Calculated properties

* gas-phase dissociative electron attachment e⁻ + Sn(vinyl)3 → Sn(vinyl)2⁻ + C2H3: r2SCAN-D4//ωB97X-D3(BJ) (remark: not checked against measurements) thermodynamic threshold (T = 0 K) 0.55 eV